r²SCAN run on CsY3ThCoNi2C9 (Pmn21) (remark: the crystal is unstable) finished: exothermicity of the reaction with Mg(s) = 0.04 eV per Mg atom
r²SCAN run on stage-1 LiC6 finished: exothermicity of the reaction with Mg(s) = 0.00 eV per Mg atom, first-stage gravimetric Mg uptake capacity = 0.0 %
r²SCAN run on Sc4Cu2O (I4/mmm) (remark: the crystal is unstable) finished: exothermicity of the reaction with Mg(s) = 2.00 eV per Mg atom
r²SCAN+rVV10 run on Y5C2Te3 (P63/mmc) (remark: the crystal is unstable) finished: exothermicity of the reaction with Mg(s) = 0.07 eV per Mg atom
r²SCAN run on Mg2Ru2Si (C2/c) (remark: the crystal is unstable) finished: exothermicity of the reaction with Mg(s) = 1.78 eV per Mg atom
r²SCAN run on ThMg2Si2 (P4/mmm) finished: exothermicity of the reaction with Mg(s) = 0.00 eV per Mg atom, first-stage gravimetric Mg uptake capacity = 0.0 %
r²SCAN run on yttrium monoxide (YO) (R-3m) (remark: the crystal is unstable) finished: exothermicity of the reaction with Mg(s) = 0.76 eV per Mg atom
r²SCAN run on Sr9In3O2 (P-3m1) (remark: the crystal is unstable) finished: exothermicity of the reaction with Mg(s) = 0.62 eV per Mg atom
r²SCAN run on Zr3BeB5 (Cmcm) finished: exothermicity of the reaction with Mg(s) = 0.00 eV per Mg atom, first-stage gravimetric Mg uptake capacity = 0.0 %
r²SCAN run on Hf6CoGeSb (P-6) (remark: the crystal is unstable) finished: exothermicity of the reaction with Mg(s) = 0.44 eV per Mg atom
r²SCAN run on D022 vanadium trialuminide (I4/mmm) finished: exothermicity of the reaction with Mg(s) = 0.00 eV per Mg atom, first-stage gravimetric Mg uptake capacity = 0.0 %
r²SCAN+rVV10 run on Ba2LaN2Br (P-3m1) (remark: the crystal is unstable) finished: exothermicity of the reaction with Mg(s) = 0.35 eV per Mg atom
r²SCAN run on Y3NiAl3Si2 (P-62m) finished: exothermicity of the reaction with Mg(s) = 0.21 eV per Mg atom, first-stage gravimetric Mg uptake capacity = 5.3 %
r²SCAN+rVV10 run on Nb6CN2 (P312) finished: exothermicity of the reaction with Mg(s) = 0.00 eV per Mg atom, first-stage gravimetric Mg uptake capacity = 0.0 %
r²SCAN+rVV10 run on Ba5Sb3Br (P63/mcm) finished: exothermicity of the reaction with Mg(s) = 0.00 eV per Mg atom, first-stage gravimetric Mg uptake capacity = 0.0 %
r²SCAN run on Sc6Al2O (Fm-3m) (remark: the crystal is unstable) finished: exothermicity of the reaction with Mg(s) = 0.23 eV per Mg atom
r²SCAN run on CsY3ThNi3C9 (Pmn21) (remark: the crystal is unstable) finished: exothermicity of the reaction with Mg(s) = 0.02 eV per Mg atom
r²SCAN run on Sc3MgO (P3m1) (remark: the crystal is unstable) finished: exothermicity of the reaction with Mg(s) = 0.09 eV per Mg atom
r²SCAN run on ZrNi2Be3 (Cmmm) finished: exothermicity of the reaction with Mg(s) = 0.00 eV per Mg atom, first-stage gravimetric Mg uptake capacity = 0.0 %
vdW-DF-cx run on MgNb2N2 (P-3m1) (remark: the crystal is unstable) finished: exothermicity of the reaction with Mg(s) = 0.01 eV per Mg atom
r²SCAN run on Sc2InO (P63/mmc) (remark: the crystal is unstable) finished: exothermicity of the reaction with Mg(s) = 0.29 eV per Mg atom
r²SCAN run on YIrZn (P-62m) (remark: the crystal is unstable) finished: exothermicity of the reaction with Mg(s) = 0.22 eV per Mg atom
r²SCAN run on alpha-NaFeO2-type SrHfN2 (R-3m) (remark: the crystal is unstable) finished: exothermicity of the reaction with Mg(s) = 0.35 eV per Mg atom
r²SCAN run on Zr6Hg2O (Fm-3m) (remark: the crystal is unstable) finished: exothermicity of the reaction with Mg(s) = 1.13 eV per Mg atom
r²SCAN run on D022 TaAl3 (I4/mmm) finished: exothermicity of the reaction with Mg(s) = 0.00 eV per Mg atom, first-stage gravimetric Mg uptake capacity = 0.0 %
r²SCAN run on Sc3GaO (Pm-3m) finished: exothermicity of the reaction with Mg(s) = 0.00 eV per Mg atom, first-stage gravimetric Mg uptake capacity = 0.0 %